Calculated properties

HSE06 on r²SCAN geometries predicts that an O atom (bonded to 2 In and 1 Ga; to 2 In and 2 Ga without the defect; 3.07 Å from the defect) at an O vacancy holding one H (charge +1; as H on metal; the missing O was bonded to 1 In, 1 Ga and 2 Zn; nearest metals Zn at 1.7 Å, Zn at 1.8 Å, Ga at 2.1 Å, In at 3.0 Å and Zn at 3.2 Å) in amorphous InGaZnO4 (cooled at 3 K/ps) (remark: such values missed their lab check; a learned potential made the glass; includes a lasting rearrangement of the glass) has a NQCC C_Q for ¹⁷O of -4.27 MHz.
r²SCAN predicts that an O atom (bonded to 2 In and 1 Ga at 1.85 to 2.24 Å) in amorphous In-Ga-Zn-O (In:Ga:Zn = 2:1:1) (quenched sample no. 6, free of defects) (remark: such values missed their lab check; a learned potential made the glass) has a NQCC C_Q for ¹⁷O of 3.79 MHz and a quadrupole asymmetry parameter η of 0.22.
LAK on r²SCAN geometries gives an O atom (bonded to 2 In and 1 Ga; 3.12 Å from the defect) at an O vacancy (charge 0; the missing O was bonded to 2 Ga and 1 Zn; nearest metals Ga at 1.6 Å, Ga at 1.6 Å, Zn at 2.4 Å, Zn at 3.2 Å and Zn at 3.6 Å) in amorphous In-Ga-Zn-O (In:Ga:Zn = 1:1:2) (remark: such values missed their lab check; a learned potential made the glass) a NQCC C_Q for ¹⁷O of 5.12 MHz.
r²SCAN gives an O atom (bonded to 2 In and 2 Zn; 3.47 Å from the defect) at interstitial H (charge -1; as a hydroxyl; nearest metals Zn at 2.3 Å, In at 2.6 Å, In at 2.8 Å, Zn at 2.9 Å and In at 2.9 Å) in amorphous In-Ga-Zn-O (In:Ga:Zn = 5:1:6) (remark: such values missed their lab check; a learned potential made the glass; it may ionize in a larger cell; metals trap two of the electrons, and in HSE06 such forms are almost never as stable as charge +1) a NQCC C_Q for ¹⁷O of 3.06 MHz and a quadrupole asymmetry parameter η of 0.63.
r²SCAN with semicore states gives an O atom (bonded to 4 In at 2.12 to 2.30 Å) in a-InGaO (In:Ga = 2:1) (quenched sample no. 2, free of defects) (remark: such values missed their lab check; a learned potential made the glass) a NQCC C_Q for ¹⁷O of -2.00 MHz.
r²SCAN predicts that an O atom (bonded to 4 Ga at 1.85 to 2.12 Å) in a-Ga₂O₃ (quenched sample no. 2, free of defects) (remark: such values missed their lab check; a learned potential made the glass) has a NQCC C_Q for ¹⁷O of -2.16 MHz and a quadrupole asymmetry parameter η of 0.61.
r²SCAN with semicore states predicts that an O atom (bonded to 2 Ga and 1 Zn at 1.84 to 2.00 Å) in amorphous In-Ga-Zn-O (In:Ga:Zn = 1:3:2) (quenched sample no. 4, free of defects) (remark: such values missed their lab check; a learned potential made the glass) has a NQCC C_Q for ¹⁷O of 5.87 MHz.
HSE06 on r²SCAN geometries predicts that an O atom (bonded to 3 In and 1 Ga at 1.93 to 2.31 Å) in amorphous In-Ga-Zn-O (In:Ga:Zn = 3:1:2) (quenched sample no. 5, free of defects) (remark: such values missed their lab check; a learned potential made the glass) has a NQCC C_Q for ¹⁷O of -2.69 MHz.
HSE06 on r²SCAN geometries gives an O atom (bonded to 2 Ga and 1 Zn; 3.56 Å from the defect) at an O vacancy holding one H (charge -1; as H on metal; the missing O was bonded to 3 Ga; nearest metals Ga at 1.3 Å, Ga at 2.0 Å, Ga at 2.4 Å, Ga at 3.0 Å and Ga at 3.5 Å) in a-GaZnO (Ga:Zn = 5:1) (remark: such values missed their lab check; a learned potential made the glass; metals trap two of the electrons, and in HSE06 such forms are almost never as stable as charge +1) a NQCC C_Q for ¹⁷O of 3.75 MHz.
r²SCAN predicts that an O atom (bonded to 1 In and 2 Ga; 3.44 Å from the defect) at interstitial H (charge -1; as H on metal; nearest metals In at 1.9 Å, In at 1.9 Å, Zn at 3.5 Å, Zn at 3.5 Å and In at 3.6 Å) in amorphous In-Ga-Zn-O (In:Ga:Zn = 4:2:3) (remark: such values missed their lab check; a learned potential made the glass; usually not the lowest form at this charge; includes a lasting rearrangement of the glass) has a NQCC C_Q for ¹⁷O of 4.90 MHz and a quadrupole asymmetry parameter η of 0.70.